Simulation summary

With PBEsol, we obtain for Ti substituting for Fe in L12 Ni3Fe (Pm-3m) (11.1% Ti) a lattice parameter a of 3.497 angstrom, a mean dopant-site bond length (CN = 12) of 2.500 angstrom and a volume change per atom of 0.821 %.
Calculations on CaNi4Sb2 (I4/mcm) with r2SCAN yield an enthalpy of formation of -0.4 eV atom⁻¹.
Calculations on Ti substituting for Sc in ScInF4 (P-1) (1 in 6) with LDA (remark: doubtful: it includes the strain energy of another functional's geometry) yield a ΔE_sub of 2.7 eV.
With HSE06+D3(BJ), we obtain for As(O) in montroydite (mercury monoxide) (1/16 substitution) a theoretical largest energy gap near the Fermi level of 1.167 eV, a theoretical ε(lowest unoccupied) − ε(highest occupied) of 1.167 eV, a total magnetization of the cell of 1 μB and a largest local spin magnetic moment μ_spin of 0.342 μB. As measured, undoped HgO (montroydite, Pnma) has a band gap of 1.9 eV.